{"formula": "second transition state in the aqueous cleavage of the Si-O bond of Si(C2H5)(OH)2-OSiH3 (a cluster model of a low-k film or a silane's monolayer) by OH⁻", "case": "3 further explicit waters, etchant at 1 mol/L, associative path; at this point: Si-O breaks", "xc": "ωB97M-V/SMD//B3LYP-D4", "Wiberg bond index (WBI) for the Si-O bond to the departing group": 0.24, "intrinsic atomic orbital (IAO) charge on the Si center [e]": 1.77, "leaving O atom charge (IAO) [e]": -1.06}
{"formula": "Si(CH2CH2CF3)(OH)2-OSiH3 in water", "case": "reactant state, dash marks the bond to be attacked", "xc": "ωB97M-V/SMD//B3LYP-D4", "Wiberg bond index (WBI) for the Si-O bond to the departing group": 0.73, "intrinsic atomic orbital (IAO) charge on the Si center [e]": 1.87, "leaving O atom charge (IAO) [e]": -1.02, "highest occupied molecular orbital (HOMO) energy [eV]": -10.877, "LUMO energy (may be a diffuse state) [eV]": 0.720}
{"formula": "first intermediate in the aqueous cleavage of the Si-O bond of SiF3-OSi(OH)3 (a cluster model of SiO2) by water (helped by HF)", "case": "3 further explicit waters, etchant at 1 mol/L, associative path; at this point: adduct", "xc": "ωB97M-V/SMD//B3LYP-D4", "Wiberg bond index (WBI) for the Si-O bond to the departing group": 0.70, "intrinsic atomic orbital (IAO) charge on the Si center [e]": 2.05, "leaving O atom charge (IAO) [e]": -1.03}
{"formula": "TS1 for Si–O bond cleavage in Si(OSiH3)3-OH (SiO2 cluster model) by aqueous NH2O⁻", "case": "3 further explicit waters, etchant at 1 mol/L, associative path; at this point: Si-O forms", "xc": "ωB97M-V/SMD//B3LYP-D4", "Wiberg bond index (WBI) for the Si-O bond to the departing group": 0.77, "intrinsic atomic orbital (IAO) charge on the Si center [e]": 1.89, "leaving O atom charge (IAO) [e]": -0.90, "Wiberg bond index (WBI) for the incipient Si–O bond": 0.19}
{"formula": "INT2 for Si–O cleavage by NH3 in the SiO2 cluster model Si(OSiH3)F2-OSiH3 in aqueous solution", "case": "3 further explicit waters, etchant at 1 mol/L, associative path; at this point: adduct", "xc": "ωB97M-V/SMD//B3LYP-D4", "Wiberg bond index (WBI) for the Si-O bond to the departing group": 0.58, "intrinsic atomic orbital (IAO) charge on the Si center [e]": 1.89, "leaving O atom charge (IAO) [e]": -0.99, "WBI(Si–N, new bond)": 0.45}
{"formula": "aqueous Si(OSi(OH)3)(OH)2-OSi(OH)3", "case": "reactant state, dash marks the bond to be attacked", "xc": "ωB97M-V/SMD//B3LYP-D4", "Wiberg bond index (WBI) for the Si-O bond to the departing group": 0.71, "intrinsic atomic orbital (IAO) charge on the Si center [e]": 1.98, "leaving O atom charge (IAO) [e]": -1.02, "highest occupied molecular orbital (HOMO) energy [eV]": -11.515, "LUMO energy (may be a diffuse state) [eV]": 0.442}
{"formula": "second transition state for cleavage of the Si–O bond in the SiO2 cluster model Si(OH)F2-OSiH3 by HF2⁻ in water", "case": "3 further explicit waters, etchant at 1 mol/L, associative path; at this point: Si-F forms and H transfer", "xc": "ωB97M-V/SMD//B3LYP-D4", "Wiberg bond index (WBI) for the Si-O bond to the departing group": 0.62, "intrinsic atomic orbital (IAO) charge on the Si center [e]": 1.96, "leaving O atom charge (IAO) [e]": -1.04, "Wiberg bond index (WBI) for the incipient Si–F bond": 0.19}
{"formula": "the first intermediate in the aqueous cleavage of the Si-O bond of Si(OSiH3)2F-OSiH3 (a cluster model of SiO2) by NH2O⁻", "case": "3 further explicit waters, etchant at 1 mol/L, associative path; at this point: adduct", "xc": "ωB97M-V/SMD//B3LYP-D4", "Wiberg bond index (WBI) for the Si-O bond to the departing group": 0.55, "intrinsic atomic orbital (IAO) charge on the Si center [e]": 1.88, "leaving O atom charge (IAO) [e]": -1.01}
{"formula": "first transition state in the aqueous cleavage of the Si-O bond of Si(CH3)(OH)2-OSiH3 (a cluster model of a low-k organosilicate) by HCl", "case": "3 further explicit waters, etchant at 1 mol/L, its parts already together, associative path; at this point: Si-Cl forms and 2 H transfers", "xc": "ωB97M-V/SMD//B3LYP-D4", "Wiberg bond index (WBI) for the Si-O bond to the departing group": 0.44, "intrinsic atomic orbital (IAO) charge on the Si center [e]": 1.69, "leaving O atom charge (IAO) [e]": -0.90, "Wiberg bond index (WBI) for the incipient Si–Cl bond": 0.46}
{"formula": "the third transition state in the aqueous cleavage of the Si-O bond of Si(OH)3-OSiH3 (a cluster model of SiO2) by H3PO4", "case": "3 further explicit waters, etchant at 1 mol/L, associative path; at this point: Si-O breaks", "xc": "ωB97M-V/SMD//B3LYP-D4", "Wiberg bond index (WBI) for the Si-O bond to the departing group": 0.18, "intrinsic atomic orbital (IAO) charge on the Si center [e]": 1.91, "leaving O atom charge (IAO) [e]": -0.88}
{"formula": "first transition state in the aqueous cleavage of the Si-O bond of Si-OH at a corner of the cube Si8O12, whose other corners bear H (a cluster model of SiO2) by HF2⁻", "case": "3 further explicit waters, etchant at 1 mol/L, associative path; at this point: Si-F forms and H transfer", "xc": "ωB97M-V/SMD//B3LYP-D4", "Wiberg bond index (WBI) for the Si-O bond to the departing group": 0.63, "intrinsic atomic orbital (IAO) charge on the Si center [e]": 1.91, "leaving O atom charge (IAO) [e]": -0.83, "Wiberg bond index (WBI) for the incipient Si–F bond": 0.17}
{"formula": "first transition state in the aqueous cleavage of the Si-O bond of Si(OH)3-OAs(OH)2 (a cluster model of arsenic-doped oxide) by H3PO4", "case": "3 further explicit waters, etchant at 1 mol/L, associative path; at this point: Si-O forms", "xc": "ωB97M-V/SMD//B3LYP-D4", "Wiberg bond index (WBI) for the Si-O bond to the departing group": 0.69, "intrinsic atomic orbital (IAO) charge on the Si center [e]": 1.88, "leaving O atom charge (IAO) [e]": -0.95, "Wiberg bond index (WBI) for the incipient Si–O bond": 0.27}
{"formula": "aqueous Si(OCH3)2(CH2OC(O)(CH2CH2CH3))-OCH3", "case": "reactant state, dash marks the bond to be attacked", "xc": "ωB97M-V/SMD//B3LYP-D4", "Wiberg bond index (WBI) for the Si-O bond to the departing group": 0.76, "intrinsic atomic orbital (IAO) charge on the Si center [e]": 1.82, "leaving O atom charge (IAO) [e]": -0.76, "highest occupied molecular orbital (HOMO) energy [eV]": -10.258, "LUMO energy (may be a diffuse state) [eV]": 0.985}
{"formula": "first intermediate in the aqueous cleavage of the Si-O bond of Si(OH)2-O in the ring Si(OH)2O(SiH2O)3 (a cluster model of SiO2) by acid hydrolysis with H3O⁺", "case": "3 further explicit waters, etchant at 1 mol/L, associative path; at this point: adduct", "xc": "ωB97M-V/SMD//B3LYP-D4", "Wiberg bond index (WBI) for the Si-O bond to the departing group": 0.61, "intrinsic atomic orbital (IAO) charge on the Si center [e]": 1.89, "leaving O atom charge (IAO) [e]": -1.03}
{"formula": "first transition state in the aqueous cleavage of the Si-O bond of Si(OH)3-OHf(OH)3 (a cluster model of a silicate of Hf) by HF2⁻", "case": "3 further explicit waters, etchant at 1 mol/L, associative path; at this point: Si-F forms and H transfer", "xc": "ωB97M-V/SMD//B3LYP-D4", "Wiberg bond index (WBI) for the Si-O bond to the departing group": 0.71, "intrinsic atomic orbital (IAO) charge on the Si center [e]": 1.89, "leaving O atom charge (IAO) [e]": -0.94, "Wiberg bond index (WBI) for the incipient Si–F bond": 0.25}
{"formula": "the second intermediate in the aqueous cleavage of the Si-O bond of SiF3-OSi(OH)F2 (a cluster model of SiO2) by HF", "case": "3 further explicit waters, etchant at 1 mol/L, associative path; at this point: adduct", "xc": "ωB97M-V/SMD//B3LYP-D4", "Wiberg bond index (WBI) for the Si-O bond to the departing group": 0.54, "intrinsic atomic orbital (IAO) charge on the Si center [e]": 1.99, "leaving O atom charge (IAO) [e]": -1.03}